Compound; Case; Functional; Remark; 0 K thermochemical limit for the reaction [eV]
gas-phase dissociative ionization e⁻ + NiCl2(thf) → NiCl(thf) + Cl⁺ + 2 e⁻; thf: tetrahydrofuran; r2SCAN-D4//ωB97X-D3(BJ); "not checked against measurements; the double hybrid and the other functionals disagree"; 16.63
gas-phase dissociative ionization e⁻ + SiEt(NMe2)2 → Si(NMe2)2⁺ + C2H5 + 2 e⁻; -; ωB97M-V//ωB97X-D3(BJ); not checked against measurements; 9.03